Calculated properties

- C* on hcp Ru(0001), one adsorbate per cell, 101 Å² surface cell: r²SCAN mean Ru-C bond length between added atoms and the substrate 1.92 Å